{"compound": "O₄SSi", "space_group": "Pnma, orthorhombic", "method": "r2SCAN+rVV10", "volume [Å³/atom]": 13.5}
{"compound": "Pd₅Zn₂", "space_group": "I4/mmm, tetragonal", "method": "DFT-LDA", "density [g/cm³]": 11.54, "energy above competing phases [meV/atom]": 15, "states at Fermi level [per eV per atom]": 0.46}
{"compound": "TlCu3In6GeTe13", "space_group": "R3", "system": "(01-12) surface", "method": "r2SCAN+rVV10", "remark": "may be polar", "surface energy [J/m2]": 0.44}
{"compound": "ordered Ga₀.₅Al₀.₅SiAs", "space_group": "P3m1, trigonal", "method": "r2SCAN meta-GGA", "formation energy [eV/atom]": -0.31}
{"compound": "O₆Rb₂Zn₅", "space_group": "P4̄m2, tetragonal", "method": "HSE06 hybrid DFT", "formation energy [eV/atom]": -1.34}
{"compound": "NW₃", "space_group": "R3̄c, rhombohedral", "method": "r2SCAN meta-GGA", "magnetic moment [μB/atom]": 0.00}
{"compound": "As4S3", "space_group": "R3m", "system": "start: r²SCAN", "method": "G0W0 from r2SCAN", "least direct gap by G0W0 from r2SCAN [eV]": 3.58, "excess of the least direct gap over the band gap by G0W0 from r2SCAN [eV]": 0.44}
{"compound": "Ca₅Ge₂Sn₂Te₃", "space_group": "P4/mmm, tetragonal", "method": "r2SCAN meta-GGA", "lowest plasma frequency of any direction [eV]": 0.54, "highest plasma frequency of any direction [eV]": 3.53, "plasma frequency along a [eV]": 3.53, "plasma frequency along b [eV]": 3.53, "plasma frequency along c [eV]": 0.54, "root-mean-square Fermi velocity [10⁵ m/s]": 5.57}